Simulation summary

LAK on r²SCAN geometries gives a Ga atom (bonded to 4 O; 3.66 Å from the defect) at interstitial H (charge -1; as a hydroxyl; nearest metals In at 2.6 Å, Ga at 2.6 Å, Ga at 3.1 Å, In at 3.3 Å and Ga at 3.4 Å) in amorphous InGaZnO4 with a low mass density of 5.53 g cm⁻³ (remark: such values missed their lab check; a learned potential made the glass; metals trap two of the electrons, and in HSE06 such forms are almost never as stable as charge +1) a nuclear quadrupole coupling constant C_Q of ⁷¹Ga of -12.2 MHz.